Simulation summary

Task: estimate the PBE result for the MoPt2-type VPt$_2$ (0 0 1) surface (t$_{film}$ = 16.9 Å).
Answer: average distance from each atom to its closest neighbor 2.699 angstrom, distance between the top and bottom atomic planes of the slab 15.28 angstrom and separation of the closest pair of atoms 2.693 angstrom

Task: estimate the PBE result for the Mg$_2$ZnO$_3$ (0 0 1) surface (#71) (t$_{film}$ = 18.2 Å).
Answer: average distance from each atom to its closest neighbor 2.088 angstrom, distance between the top and bottom atomic planes of the slab 16.63 angstrom and separation of the closest pair of atoms 2.008 angstrom

Task: estimate the r²SCAN result for the chalcopyrite CuInS$_2$ (1 1 0) surface (t$_{film}$ = 3.9 Å).
Answer: average distance from each atom to its closest neighbor 2.308 angstrom, distance between the top and bottom atomic planes of the slab 2.511 angstrom and separation of the closest pair of atoms 2.205 angstrom

Q: What does r²SCAN give for the ordered Ta$_{0.5}$Nb$_{0.5}$Ru (1 1 0) surface (#123) (t$_{film}$ = 8.6 Å)?
A: The average distance from each atom to its closest neighbor is 2.641 angstrom, the distance between the top and bottom atomic planes of the slab is 6.701 angstrom and the separation of the closest pair of atoms is 2.563 angstrom.

Task: estimate the PBE result for the CuCrAsBr (11-20) surface (#160) (t$_{film}$ = 3.7 Å).
Answer: average distance from each atom to its closest neighbor 2.428 angstrom, distance between the top and bottom atomic planes of the slab 2.441 angstrom and separation of the closest pair of atoms 2.389 angstrom

Q: What does r²SCAN give for the ordered Sn$_{0.2}$Ge$_{0.8}$Se$_{0.2}$Te$_{0.8}$ (11-20) surface (#160) (t$_{film}$ = 6.3 Å)?
A: The average distance from each atom to its closest neighbor is 2.650 angstrom, the distance between the top and bottom atomic planes of the slab is 4.174 angstrom and the separation of the closest pair of atoms is 2.529 angstrom.

Task: estimate the PBEsol result for the (010) surface of HfWO4 (Cmmm) (13.9 Å film).
Answer: average distance from each atom to its closest neighbor 1.996 angstrom, distance between the top and bottom atomic planes of the slab 13.12 angstrom and separation of the closest pair of atoms 1.905 angstrom

Task: estimate the PBE result for the (110) surface of chalcopyrite ZnGeP2 (I-42d) (7.8 Å film).
Answer: average distance from each atom to its closest neighbor 2.325 angstrom, distance between the top and bottom atomic planes of the slab 6.513 angstrom and separation of the closest pair of atoms 2.251 angstrom